gas-phase InH(CH3)2 + AlH3 ligand-exchange product complex before dissociation into InH2(CH3) and AlH2(CH3), spin-zero state; ωB97X-D3(BJ); In-C distance (bond that the reaction breaks): 4.08 Å; In-C Mayer bond order (bond that the reaction breaks): 0.00; Al-H distance (bond that the reaction breaks): 3.75 Å; Al-H Mayer bond order (bond that the reaction breaks): 0.00; In-H distance (bond that the reaction forms): 1.71 Å; In-H Mayer bond order (bond that the reaction forms): 0.95